DFT results

Formula; Symmetry; Theory; Remark; Result
FeCm2SbO7; Imma; r2SCAN+U; -; "electron effective mass m_n* (density of states) 1.7 m0; conduction-band effective DOS at 300 K 5.7e+19 cm^-3; separation between the lowest conduction band and the next one of the same spin 0.28 eV; hole effective mass 2.5 m0; valence-band density-of-states effective mass 4.7 m0; N_V (300 K) 2.6e+20 cm^-3"
Zr3Ni3Sb4; I-43d; DFT (r2SCAN); -; "single-crystal elastic constant C11 229 GPa; single-crystal elastic constant C12 78.0 GPa; single-crystal elastic constant C44 64.9 GPa"
RbMgScF6; Imma; DFT (r2SCAN); -; enthalpy of formation -3.86 eV atom⁻¹
RbCuRuF6; C2/c; DFT (r2SCAN); -; "number of 4p electrons per rubidium atom in filled states 6.0; VBM-referenced center of mass of the occupied Rb 4p partial DOS -10.75 eV; number of 3d electrons per copper atom in filled states 9.2; VBM-referenced center of mass of the occupied Cu 3d partial DOS -2.64 eV; number of 4d electrons per ruthenium atom in filled states 6.0; VBM-referenced center of mass of the occupied Ru 4d partial DOS -2.61 eV"
LaFe2Ge2; I4/mmm; DFT (r2SCAN); -; "maximum ρλ over the transport axes 19.6 ×10⁻¹⁶ Ω m²; spin polarization of the current 58 %"
Ba2ZnSbO6; Fm-3m; DFT (r2SCAN); -; "O-projected spin moment magnitude from a calculation with spin-orbit coupling 0.16 μ_B; total spin moment (SOC included) 1.00 μB per formula unit"
NaGe; P21/c; DFT (r2SCAN); -; "number of 4s electrons per germanium atom in filled states 1.6; VBM-referenced center of mass of the occupied Ge 4s partial DOS -7.21 eV; number of 4p electrons per germanium atom in filled states 3.0; VBM-referenced center of mass of the occupied Ge 4p partial DOS -1.83 eV"
SbAs3; R3m; r2SCAN+rVV10; metallic, and in good metals electrons carry most of the heat; "bulk modulus divided by modulus of rigidity 1.54; longitudinal wave velocity 3.71 km s⁻¹; speed of sound (transverse waves) 2.19 km s⁻¹; v_m 2.42 km s⁻¹; Debye temperature T_D 251 K; glass limit of κ_lat 0.54 W/(m·K)"